{"formula": "1T-platinum diselenide", "sg": "P-3m1", "case": "under +1.5% shear between [1-100] and [0001]", "xc": "PBE+D3(BJ)", "density of states within about 0.2 eV of the Fermi energy [states/eV per atom]": 0.246, "strain-induced change in total energy [meV/atom]": 0.644, "σ_shear [GPa]": 0.675}
{"formula": "LiTlGe", "sg": "P63mc", "xc": "DFT-PBE", "calculated VBM–CBM gap [eV]": 0.00}
{"formula": "tungsten mononitride (WN)", "sg": "P63mc", "xc": "PET-OMat-S (machine-learned potential)", "formation energy [eV/atom]": -0.17, "experiment": "WN (phase not stated): formation enthalpy = -24 kJ/mol, or -0.124 eV/atom"}
{"formula": "ordered In0.2Ga0.4Al0.4P", "sg": "Imm2", "case": "under biaxial strain of -1.2% in the (010) plane", "xc": "PET-OMat-S (machine-learned potential)", "strain-induced change in total energy [meV/atom]": 2.979, "average in-plane stress (σ_xx + σ_yy)/2 (tensile > 0) [GPa]": -1.870}
{"formula": "CdHgZnTe3", "sg": "P3m1", "xc": "Stillinger-Weber (force field)", "remark": "without LO-TO splitting", "highest phonon wavenumber at q = 0 (without LO–TO splitting) [cm^-1]": 263}
{"formula": "SnReTe4", "sg": "P2/m", "xc": "WC", "remark": "doubtful: it includes the strain energy of another functional's geometry", "formation energy [eV/atom]": 0.08}
{"formula": "Al2SeS", "sg": "P-3m1", "case": "on the lattice of Ga2SeS", "xc": "PBE0@PBE", "calculated smallest valence-to-conduction band gap at the same k-point [eV]": 3.713}
{"formula": "CoVSe4", "sg": "Cmmm", "case": "at 5 GPa", "xc": "DFT-PBE", "density of states within about 0.2 eV of the Fermi energy [states/eV per atom]": 0.692}